At the r²SCAN+rVV10 level, 1T-TiSe2 shows a magnetic moment of 0.0 μB/atom.
At the r²SCAN+U+rVV10 level, CuAl3Si2O9 (Cm, #8) shows a magnetic moment of 0.0 μB/atom.